Simulation summary

NiBr2, S-on-Br substitution (S_Br) in a sheet, substitution level 1/24 / MACE-MPA-0 (machine-learned potential) / energy of substitution 0.73 eV
OICl in R-3, N-on-O substitution (N_O), substitution level 1/12 / LAK (remark: doubtful: it includes the strain energy of another functional's geometry) / energy of substitution 3.69 eV
ZrTiN2 in P3m1, Nb-on-Zr substitution (Nb_Zr), substitution level 1/9 / GGA-PBEsol / energy of substitution 1.00 eV
AlB5N6 in Cm, C-on-N substitution (C_N) (site 2 of 6), substitution level 1/18 / rVV10 / energy of substitution 3.93 eV